DFT results

crystal; space group; case; theory; remark; result
Al2MgSe2Te2; C2; -; hybrid DFT (HSE06); -; "density 4.009 g/cm^3; mean nearest-neighbour (NN) spacing 2.495 Å; length of lattice vector a 8.367 Å; b 11.19 Å; lattice parameter c 5.951 Å; lattice angle β of the conventional cell 133.1 °"
Zr2Ru3PdSi3; Amm2; (010) surface, 10.9 Å film; HSE12s; -; calculated energy band gap 0.00 eV
Au4GaSc2Zn(11-20) surface; R-3m; 9.2 Å thin film; DFT (r2SCAN); -; "mean nearest-neighbour (NN) spacing 2.703 Å; distance between the top and bottom atomic planes of the slab 7.760 Å; shortest interatomic contact 2.620 Å"
Ir6MnTi5(001) surface; P2/m; 6.6 Å thin film; hybrid DFT (HSE06); not the ground state; magnetic moment per atom 0.33 Bohr magnetons per atom
antiperovskite Cr3NPt; -; -; DFT (r2SCAN); "not the ground state; doubtful"; density of states N(E) averaged over approximately E_F ± 0.4 eV 1.218 states/eV per atom
AlAu3Y4; Pmm2; substitutional Cd impurity at the Au site (CdAu) (site 1 of 3), substituted fraction x = 1/12; MACE-MPA-0 (machine-learned potential); -; substitution energy E_sub 1.25 eV
Mo2S3Te3W; Cm; -; HSE06+D3(BJ); doubtful: it includes the strain energy of another functional's geometry; formation enthalpy -0.58 eV per atom
4H-SZn; -; substitutional Sc impurity at the Zn site (ScZn) (site 2 of 2), substituted fraction x = 1/16; PET-OMat-S (machine-learned potential); -; substitution energy E_sub -1.20 eV
CsAcSSe; R3m; (11-20) surface, 8.9 Å film; DFT (PBEsol); -; electron affinity (EA) 1.81 eV
BaGa2Pt2; P4/nmm; -; DFT (r2SCAN); -; formation enthalpy -0.87 eV per atom
Ru3Sn7; Im-3m; substitutional Cd impurity at the Ru site (CdRu), substituted fraction x = 1/12; r2SCAN+rVV10; doubtful; substitution energy E_sub 1.06 eV
ordered Ga0.75Al0.25P0.75Sb0.25; R3m; -; DFT (r2SCAN); -; "length of lattice vector a 3.978 Å; lattice parameter c 39.09 Å"
CaN6Y3Zr2(100) surface; C2/m; 14.2 Å thin film; PET-OMAD-S (machine-learned potential); -; surface energy γ 1.27 J m-2
Nb2ReSe8W; Pmm2; -; rVV10; -; "length of lattice vector a 3.455 Å; b 12.82 Å; lattice parameter c 5.923 Å"
In2SSe3Zn; Cm; -; hybrid DFT (HSE06); -; formation enthalpy -0.73 eV per atom
ordered MnAl0.75Ga0.25Ge; I4mm; -; DFT (PBEsol); -; "density of states N(E) averaged over approximately E_F ± 0.4 eV 0.545 states/eV per atom; spin polarisation in the vicinity of the Fermi level -41.37 %; G_Hill 67.11 GPa; aggregate Young's modulus Y (VRH) 173.2 GPa; frequency of the highest optical mode at Γ in the computed cell 349.1 cm⁻¹; maximum site-projected spin moment 1.716 Bohr magnetons"
Ga10La2Pd; I4/mmm; -; WC; doubtful: it includes the strain energy of another functional's geometry; formation enthalpy -0.54 eV per atom
Ba2Pt4Ga3Sb; C222; Ag substituting for Pt (site 1 of 3), 1 in 12; DFT (r2SCAN); -; density of states N(E) averaged over approximately E_F ± 0.4 eV 0.382 states/eV per atom
ordered Mg0.4Cd0.6S0.2Se0.8; R3m; -; hybrid DFT (HSE06); -; formation enthalpy -1.03 eV per atom
ordered Ta1.75Nb0.25N; P3m1; neutral Ta vacancy (VTa) (site 6 of 7), periodic cell with 48 atoms; r2SCAN+SOC; -; density of states N(E) averaged over approximately E_F ± 0.4 eV 0.413 states/eV per atom
ordered CdS0.5Se0.5(11-20) surface; P3m1; 8.4 Å thin film; vdW-DF-cx; -; ionization potential (IP) 6.04 eV
CrCu2Ni9; P4/mmm; neutral Cu on the Ni site (CuNi) (site 1 of 4), periodic cell with 48 atoms; DFT (r2SCAN); -; "density of states N(E) averaged over approximately E_F ± 0.4 eV 1.042 states/eV per atom; spin polarisation in the vicinity of the Fermi level -33.98 %; total spin magnetic moment of the cell 25.78 Bohr magnetons; maximum site-projected spin moment 2.347 Bohr magnetons"
In7Sn3; P63mc; Cd substituting for In (6-fold site), 1 in 28; DFT (PBEsol); -; "length of lattice vector a 10.23 Å; lattice parameter c 5.875 Å; mean dopant–neighbour distance over the 6 closest atoms 2.956 Å; per-atom volume change ΔV/V_0 -0.448 %"
AlNi2P; P21/c; -; DFT (PBEsol); -; density of states N(E) averaged over approximately E_F ± 0.4 eV 0.318 states/eV per atom